Compound  Case  Functional  Remark  log₁₀ of the upper-bound high-pressure-limit rate coefficient in s⁻¹ at 200 °C  log₁₀ of the upper-bound high-pressure-limit rate coefficient in s⁻¹ at 300 °C  log₁₀ of the upper-bound high-pressure-limit rate coefficient in s⁻¹ at 400 °C
gas-phase reaction S(NMe2) → S + NMe2  -  a collision-limit estimate on CCSD(T)//PBE0-D3(BJ)  not checked against measurements  -16.6  -10.8  -6.6
gas-phase reaction ZnCl(dmae) → ZnCl + dmae  dmae: 2-dimethylaminoethoxo  a collision-limit estimate on r²SCAN-D4//PBE0-D3(BJ)  not checked against measurements  -21.9  -14.7  -9.7
gas-phase reaction [SnI2]2 → 2 SnI2  -  a collision-limit estimate on ωB97M-V//PBE0-D3(BJ)  not checked against measurements  7.1  9.3  10.8
gas-phase reaction MoF5(SH) → MoF5 + SH  -  a collision-limit estimate on ωB97M-V//PBE0-D3(BJ)  not checked against measurements  7.0  9.0  10.4
gas-phase reaction Si(OMe)3(OiPr) → Si(OMe)3 + OiPr  -  a collision-limit estimate on ωB97M(2)//PBE0-D3(BJ)  not checked against measurements  -38.4  -28.1  -20.9
gas-phase reaction SiCl2(NH2)2 → SiCl(NH2)2 + Cl  -  a collision-limit estimate on ωB97M(2)//PBE0-D3(BJ)  not checked against measurements  -35.9  -26.6  -20.1
gas-phase reaction TiEt → Ti + Et  -  a collision-limit estimate on r²SCAN-D4//PBE0-D3(BJ)  not checked against measurements; a ground state's spin is unsure  -9.6  -5.1  -1.9
gas-phase reaction Ru(CO)4(NCMe) → Ru(CO)3(NCMe) + CO  NCMe: acetonitrile  a collision-limit estimate on PBE0-D3(BJ)  not checked against measurements  5.2  7.5  9.2
gas-phase reaction ZnMe(OCH2CF3) → ZnMe + OCH2CF3  -  a collision-limit estimate on CCSD(T)//PBE0-D3(BJ)  not checked against measurements  -27.1  -19.2  -13.6
gas-phase reaction WCl5(PMe3) → WCl5 + PMe3  -  a collision-limit estimate on CCSD(T)//PBE0-D3(BJ)  not checked against measurements; spin-orbit coupling is treated only roughly  2.3  5.1  7.0
gas-phase reaction TiF3 → TiF2 + F  -  a collision-limit estimate on ωB97M-V//PBE0-D3(BJ)  not checked against measurements  -50.1  -38.4  -30.2
gas-phase reaction AlMe2(NHMe) → AlMe2 + NHMe  -  a collision-limit estimate on ωB97M(2)//PBE0-D3(BJ)  not checked against measurements  -28.8  -20.5  -14.7
the gas-phase reaction Ca(dmp)2 → Ca(dmp) + dmp  dmp: 3-dimethylaminopropyl  a collision-limit estimate on ωB97M-V//PBE0-D3(BJ)  not checked against measurements  -11.2  -5.6  -1.6
gas-phase reaction AlMe2Cl → AlMeCl + Me  -  a collision-limit estimate on ωB97M-V//PBE0-D3(BJ)  not checked against measurements  -21.3  -14.4  -9.6
gas-phase reaction Zn(guan)2 → Zn(guan) + guan  guan: N,N'-diisopropyl-2-dimethylamidoguanidinato  a collision-limit estimate on r²SCAN-D4//PBE0-D3(BJ)  not checked against measurements  -17.5  -10.6  -5.8
gas-phase reaction Si(CF3)Cl3 → Si(CF3)Cl2 + Cl  -  a collision-limit estimate on CCSD(T)//PBE0-D3(BJ)  not checked against measurements  -32.8  -24.0  -17.8